DFT results

- CsNa(BF4)2 in R-3: r²SCAN, of the electrons alone, at long wavelengths refractive index 1.339, birefringence 0.010